Calculated properties

According to hybrid DFT (HSE06), a Si dangling bond (backed by three O) with added CH3 near the interface of SiO2 on Si0.75Ge0.25(110) strained to Si (4.3 Å from interface 2 on the amorphous SiO₂ side) (remark: one site in one model; the site was built around H, so may be tight; a lower structure may be missing; not checked against measurements) has a passivation reaction energy (negative if exothermic) exchanging atoms with graphite and H2 molecules (Fermi level at mid-gap of Si0.75Ge0.25) of -2.70 eV and a passivation reaction energy (negative if exothermic) from CH4, releasing 1/2 H2 (Fermi level at mid-gap of Si0.75Ge0.25) of -1.33 eV.